First-principles data

Cs<sub>2</sub>Au<sub>2</sub>SnS<sub>4</sub> (space group Fddd, no. 70), positive charge carriers (holes) by r2SCAN with spin–orbit coupling -> Seebeck coefficient S at T = 300 K and doping concentration 1e+18 cm⁻³ 674 μV K⁻¹, Seebeck coefficient S at T = 300 K and doping concentration 1e+19 cm⁻³ 476 μV K⁻¹, Seebeck coefficient S at T = 300 K and doping concentration 1e+20 cm⁻³ 281 μV K⁻¹, Seebeck coefficient S at T = 300 K and doping concentration 1e+21 cm⁻³ 104 μV K⁻¹
ordered Hg<sub>0.2</sub>Cd<sub>0.8</sub>Se (space group R3m, no. 160), positive charge carriers (holes) by r2SCAN with spin–orbit coupling (remark: The undoped crystal's own electrons and holes change the coefficient by 10 μV/K or more up to 10¹⁸ per cm³ at 600 K and up to 10¹⁹ at 900 K, and the second set's often at heavier doping and lower temperature too. Those values, of which some even have their sign reversed, hang on the gap, and on giving electrons and holes the same relaxation time. r2SCAN usually makes a gap too narrow. HSE06 gives these bands a gap of 0.86 eV) -> Seebeck coefficient S at T = 300 K and doping concentration 1e+18 cm⁻³ 440 μV K⁻¹, Seebeck coefficient S at T = 300 K and doping concentration 1e+19 cm⁻³ 250 μV K⁻¹, Seebeck coefficient S at T = 300 K and doping concentration 1e+20 cm⁻³ 103 μV K⁻¹, Seebeck coefficient S at T = 300 K and doping concentration 1e+21 cm⁻³ 41 μV K⁻¹
Bi2SeS2 (space group R-3m), electrons by r2SCAN with spin–orbit coupling (remark: The undoped crystal's own electrons and holes change the coefficient by 10 μV/K or more up to 10¹⁸ per cm³ at 600 K and up to 10¹⁹ at 900 K, and the second set's often at heavier doping and lower temperature too. Those values hang on the gap, and on giving electrons and holes the same relaxation time. r2SCAN usually makes a gap too narrow. HSE06 gives these bands a gap of 0.62 eV) -> Seebeck coefficient S at T = 300 K and doping concentration 1e+18 cm⁻³ -326 μV K⁻¹, Seebeck coefficient S at T = 300 K and doping concentration 1e+19 cm⁻³ -151 μV K⁻¹, Seebeck coefficient S at T = 300 K and doping concentration 1e+20 cm⁻³ -51 μV K⁻¹
cadmium monoxide (space group P3m1, no. 156), positive charge carriers (holes) by r2SCAN with spin–orbit coupling (remark: The undoped crystal's own electrons and holes change the coefficient by 10 μV/K or more up to 10¹⁹ per cm³ at 300 K, up to 10²⁰ at 600 K and up to 10²⁰ at 900 K, and the second set's often at heavier doping and lower temperature too. Those values, of which some even have their sign reversed, hang on the gap, and on giving electrons and holes the same relaxation time. r2SCAN usually makes a gap too narrow. HSE06 gives these bands a gap of 1.04 eV) -> Seebeck coefficient S at T = 300 K and doping concentration 1e+18 cm⁻³ -132 μV K⁻¹, Seebeck coefficient S at T = 300 K and doping concentration 1e+19 cm⁻³ 310 μV K⁻¹, Seebeck coefficient S at T = 300 K and doping concentration 1e+20 cm⁻³ 233 μV K⁻¹, Seebeck coefficient S at T = 300 K and doping concentration 1e+21 cm⁻³ 90 μV K⁻¹
chalcopyrite CdGeP2 (space group I-42d), holes by HSE06 with spin–orbit coupling -> Seebeck coefficient S at T = 300 K and doping concentration 1e+18 cm⁻³ 380 μV K⁻¹, Seebeck coefficient S at T = 300 K and doping concentration 1e+19 cm⁻³ 212 μV K⁻¹, Seebeck coefficient S at T = 300 K and doping concentration 1e+20 cm⁻³ 114 μV K⁻¹, Seebeck coefficient S at T = 300 K and doping concentration 1e+21 cm⁻³ 48 μV K⁻¹
yttrium(III) nitride (space group P6<sub>3</sub>/mmc, no. 194), n-type carriers by r2SCAN with spin–orbit coupling -> Seebeck coefficient S at T = 300 K and doping concentration 1e+18 cm⁻³ -440 μV K⁻¹, Seebeck coefficient S at T = 300 K and doping concentration 1e+19 cm⁻³ -247 μV K⁻¹, Seebeck coefficient S at T = 300 K and doping concentration 1e+20 cm⁻³ -89 μV K⁻¹, Seebeck coefficient S at T = 300 K and doping concentration 1e+21 cm⁻³ -22 μV K⁻¹
MgSnF6 (space group R-3), holes by r2SCAN with spin–orbit coupling (remark: The holes are so heavy that they may hop rather than move in bands, which the calculation assumes) -> Seebeck coefficient S at T = 300 K and doping concentration 1e+18 cm⁻³ 859 μV K⁻¹, Seebeck coefficient S at T = 300 K and doping concentration 1e+19 cm⁻³ 661 μV K⁻¹, Seebeck coefficient S at T = 300 K and doping concentration 1e+20 cm⁻³ 462 μV K⁻¹, Seebeck coefficient S at T = 300 K and doping concentration 1e+21 cm⁻³ 266 μV K⁻¹
HfZr<sub>2</sub>Pd<sub>4</sub>As<sub>4</sub> (space group Pm, no. 6), n-type carriers by HSE06 with spin–orbit coupling -> Seebeck coefficient S at T = 300 K and doping concentration 1e+18 cm⁻³ -4 μV K⁻¹, Seebeck coefficient S at T = 300 K and doping concentration 1e+19 cm⁻³ -4 μV K⁻¹, Seebeck coefficient S at T = 300 K and doping concentration 1e+20 cm⁻³ -7 μV K⁻¹, Seebeck coefficient S at T = 300 K and doping concentration 1e+21 cm⁻³ -14 μV K⁻¹
CuScTe<sub>2</sub> (space group C2/m, no. 12), n-type carriers by HSE06 with spin–orbit coupling -> Seebeck coefficient S at T = 300 K and doping concentration 1e+18 cm⁻³ -545 μV K⁻¹, Seebeck coefficient S at T = 300 K and doping concentration 1e+19 cm⁻³ -349 μV K⁻¹, Seebeck coefficient S at T = 300 K and doping concentration 1e+20 cm⁻³ -171 μV K⁻¹, Seebeck coefficient S at T = 300 K and doping concentration 1e+21 cm⁻³ -68 μV K⁻¹
Li3LaBi2 (space group P-3m1), holes by r2SCAN with spin–orbit coupling (remark: The undoped crystal's own electrons and holes change the coefficient by 10 μV/K or more up to 10¹⁹ per cm³ at 300 K, up to 10²⁰ at 600 K and up to 10²⁰ at 900 K, and the second set's often at heavier doping and lower temperature too. Those values, of which some even have their sign reversed, hang on the overlap, and on giving electrons and holes the same relaxation time. r2SCAN can close a real gap. HSE06 gives these bands no gap) -> Seebeck coefficient S at T = 300 K and doping concentration 1e+18 cm⁻³ -25 μV K⁻¹, Seebeck coefficient S at T = 300 K and doping concentration 1e+19 cm⁻³ 31 μV K⁻¹, Seebeck coefficient S at T = 300 K and doping concentration 1e+20 cm⁻³ 80 μV K⁻¹, Seebeck coefficient S at T = 300 K and doping concentration 1e+21 cm⁻³ 27 μV K⁻¹
Ca<sub>2</sub>WO<sub>5</sub> (space group P2<sub>1</sub>/c, no. 14), positive charge carriers (holes) by HSE06 with spin–orbit coupling -> Seebeck coefficient S at T = 300 K and doping concentration 1e+18 cm⁻³ 632 μV K⁻¹, Seebeck coefficient S at T = 300 K and doping concentration 1e+19 cm⁻³ 435 μV K⁻¹, Seebeck coefficient S at T = 300 K and doping concentration 1e+20 cm⁻³ 249 μV K⁻¹, Seebeck coefficient S at T = 300 K and doping concentration 1e+21 cm⁻³ 101 μV K⁻¹
černýite (copper cadmium tin sulphide), n-type carriers by r2SCAN with spin–orbit coupling (remark: The undoped crystal's own electrons and holes change the coefficient by 10 μV/K or more up to 10¹⁸ per cm³ at 600 K and up to 10¹⁹ at 900 K, and the second set's often at heavier doping and lower temperature too. Those values hang on the gap, and on giving electrons and holes the same relaxation time. r2SCAN usually makes a gap too narrow. HSE06 gives these bands a gap of 1.07 eV) -> Seebeck coefficient S at T = 300 K and doping concentration 1e+18 cm⁻³ -192 μV K⁻¹, Seebeck coefficient S at T = 300 K and doping concentration 1e+19 cm⁻³ -70 μV K⁻¹, Seebeck coefficient S at T = 300 K and doping concentration 1e+20 cm⁻³ -27 μV K⁻¹